Computed values

We ran PBEsol+DMFT on VNbCN in R-3m and found that its largest long-lived d-shell local moment in the paramagnetic state is 0.187 μ_B, its maximum instantaneous local moment of a d shell is 1.752 μ_B and its mass enhancement m*/m is 1.219.
We ran PBEsol+DMFT on HfCoAl5 in P4/mmm and found that its largest long-lived d-shell local moment in the paramagnetic state is 0.069 μ_B, its maximum instantaneous local moment of a d shell is 1.298 μ_B and its mass enhancement m*/m is 1.072.
When NiSc2O in R3m is calculated with PBEsol+DMFT, the largest long-lived d-shell local moment in the paramagnetic state is 0.072 μ_B, the maximum instantaneous local moment of a d shell is 1.018 μ_B and the mass enhancement m*/m is 1.112.
We ran PBEsol+DMFT on MoAs in P-6m2 (-3% uniaxial strain along [0001], other dimensions held) and found that its largest long-lived d-shell local moment in the paramagnetic state is 0.073 μ_B, its maximum instantaneous local moment of a d shell is 1.737 μ_B and its mass enhancement m*/m is 1.109.
When ZnRh2In in Fm-3m is calculated with PBEsol+DMFT, the largest long-lived d-shell local moment in the paramagnetic state is 0.047 μ_B, the maximum instantaneous local moment of a d shell is 1.114 μ_B and the mass enhancement m*/m is 1.145.
We ran PBEsol+DMFT on LiTiIrSi in F-43m and found that its largest long-lived d-shell local moment in the paramagnetic state is 0.039 μ_B and its maximum instantaneous local moment of a d shell is 1.589 μ_B.
We ran PBEsol+DMFT on NiPSe in P3m1 (on the lattice of NiPTe) and found that its largest long-lived d-shell local moment in the paramagnetic state is 0.013 μ_B, its maximum instantaneous local moment of a d shell is 1.042 μ_B and its mass enhancement m*/m is 1.085.
We ran PBEsol+DMFT on NaFeO3 in R-3c (remark: not the ground state) and found that its largest long-lived d-shell local moment in the paramagnetic state is 2.751 μ_B and its maximum instantaneous local moment of a d shell is 3.041 μ_B.
When PdAgO2 in P6_3/mmc is calculated with PBEsol+DMFT, the largest long-lived d-shell local moment in the paramagnetic state is 0.621 μ_B, the maximum instantaneous local moment of a d shell is 1.263 μ_B and the mass enhancement m*/m is 1.929.
We ran PBEsol+DMFT on Hf2ZrTa3Ti6 in Cmmm and found that its largest long-lived d-shell local moment in the paramagnetic state is 0.234 μ_B, its maximum instantaneous local moment of a d shell is 1.642 μ_B and its mass enhancement m*/m is 1.137.
We ran PBEsol+DMFT on TiPtFeAl in I-4m2 and found that its largest long-lived d-shell local moment in the paramagnetic state is 1.094 μ_B, its maximum instantaneous local moment of a d shell is 1.898 μ_B and its mass enhancement m*/m is 2.692.
When Mg5TiAl2 in C222 is calculated with PBEsol+DMFT, the largest long-lived d-shell local moment in the paramagnetic state is 0.839 μ_B, the maximum instantaneous local moment of a d shell is 1.927 μ_B and the mass enhancement m*/m is 1.396.
We ran PBEsol+DMFT on Ti2SnN in R3m and found that its largest long-lived d-shell local moment in the paramagnetic state is 0.132 μ_B, its maximum instantaneous local moment of a d shell is 1.575 μ_B and its mass enhancement m*/m is 1.193.
When ZrTiCSe in P-6m2 is calculated with PBEsol+DMFT, the largest long-lived d-shell local moment in the paramagnetic state is 0.080 μ_B, the maximum instantaneous local moment of a d shell is 1.554 μ_B and the mass enhancement m*/m is 1.119.
When NiSn in Pm-3m is calculated with PBEsol+DMFT, the largest long-lived d-shell local moment in the paramagnetic state is 0.041 μ_B, the maximum instantaneous local moment of a d shell is 0.928 μ_B and the mass enhancement m*/m is 1.192.
We ran PBEsol+DMFT on alpha-Ti in P6_3/mmc and found that its largest long-lived d-shell local moment in the paramagnetic state is 0.131 μ_B, its maximum instantaneous local moment of a d shell is 1.676 μ_B and its mass enhancement m*/m is 1.206.
We ran PBEsol+DMFT on SrMn2Cl6 in P-31m and found that its largest long-lived d-shell local moment in the paramagnetic state is 4.873 μ_B and its maximum instantaneous local moment of a d shell is 4.886 μ_B.
We ran PBEsol+DMFT on TiTaN in P4/mmm and found that its largest long-lived d-shell local moment in the paramagnetic state is 0.055 μ_B, its maximum instantaneous local moment of a d shell is 1.454 μ_B and its mass enhancement m*/m is 1.078.
We ran PBEsol+DMFT on Hf2TiTe6 in P-3m1 (-2% biaxial strain in the (0001) plane) and found that its largest long-lived d-shell local moment in the paramagnetic state is 0.120 μ_B, its maximum instantaneous local moment of a d shell is 1.539 μ_B and its mass enhancement m*/m is 1.082.
We ran PBEsol+DMFT on Sc2MnAuC in P4/mmm (at 6 GPa) (remark: not the ground state) and found that its largest long-lived d-shell local moment in the paramagnetic state is 2.426 μ_B and its maximum instantaneous local moment of a d shell is 2.891 μ_B.
When TiAlC2 in P-6m2 is calculated with PBEsol+DMFT, the largest long-lived d-shell local moment in the paramagnetic state is 0.000 μ_B, the maximum instantaneous local moment of a d shell is 1.457 μ_B and the mass enhancement m*/m is 1.010.
We ran PBEsol+DMFT on LaMn2AlGaGe in P4mm and found that its largest long-lived d-shell local moment in the paramagnetic state is 1.292 μ_B, its maximum instantaneous local moment of a d shell is 2.305 μ_B and its mass enhancement m*/m is 2.655.
When LaRu2Si2N in I4/mmm is calculated with PBEsol+DMFT, the largest long-lived d-shell local moment in the paramagnetic state is 0.043 μ_B, the maximum instantaneous local moment of a d shell is 1.419 μ_B and the mass enhancement m*/m is 1.109.
When CaMo2O4 in I4_1/amd (+3.6% uniaxial strain along [100], other dimensions held) is calculated with PBEsol+DMFT, the largest long-lived d-shell local moment in the paramagnetic state is 1.936 μ_B and the maximum instantaneous local moment of a d shell is 2.357 μ_B.